outward diffusion of H at the Sc-terminated ScSi(010) surface, axes c < a < b, the most weakly bound atom of an adsorbed layer of 10.3 H atoms/nm² (6 per cell), with the others left on the surface, from its most stable site up to 2.15 Å deep to that on the surface by RPBE on rescaled rev-vdW-DF2 geometries (remark: not checked against measurements) -> overall barrier (without zero-point energy) 0.40 eV
hydroxylated hexagonal La2O3(0001) (10.0 OH nm⁻²), reaction OH* + NH3 → NH2* + H2O (surface group's replacement), slab model with a 1.20 nm² lateral cell by rev-vdW-DF2//r2SCAN+rVV10 (remark: not checked against measurements; a higher saddle may lie on the way; a lower path may exist; the path ends above the lowest product, and the step's own rise may be far lower; the product isn't quite the equation's; the saddle covers only a later part of the step) -> overall barrier (largest rise from any state to a later one, desorption included) 2.06 eV